Calculated properties

Crystal  Symmetry  Case  Method  Remark  ΔE$_{f}$ [eV]
RbKPb$_{2}$I$_{6}$  R3  H$_{i}^{0}$, 30-atom supercell, elemental reference states  DFT-HSE06  doubtful: it includes the strain energy of another functional's geometry  2.59
TiMo$_{3}$Se$_{5}$Te$_{3}$  P1  Se$_{i}^{0}$, 24-atom supercell, elemental reference states  vdW-DF-cx  doubtful: it includes the strain energy of another functional's geometry  1.77
YCu6Ga6  C2/m  neutral Ga vacancy (site 2 of 3), 26-atom cell, from the pure elements  DFT-HSE06  doubtful: it includes the strain energy of another functional's geometry  1.57
MnNi$_{5}$Sb  P4/mmm  Sb$_{Ni}^{0}$ (12-fold site), 28-atom supercell, elemental reference states  DFT-PBEsol  -  0.89
LaCu$_{4}$AsP$_{2}$  P4/nmm  V$_{As}^{0}$, 32-atom supercell, elemental reference states  SOGGA  doubtful: it includes the strain energy of another functional's geometry  2.40
HfV3O8  Cm  neutral V vacancy (site 2 of 3), 36-atom cell, from the pure elements  DFT-PBEsol  -  3.72
Mg$_{2}$AsPO$_{7}$  Cm  V$_{O}^{0}$ (site 2 of 5), 55-atom supercell, elemental reference states  rev-vdW-DF2  doubtful: it includes the strain energy of another functional's geometry  2.57
Hf3S3Se2Te  P3m1  neutral Hf vacancy (next to 3 S), 36-atom cell, from the pure elements  rVV10  -  4.25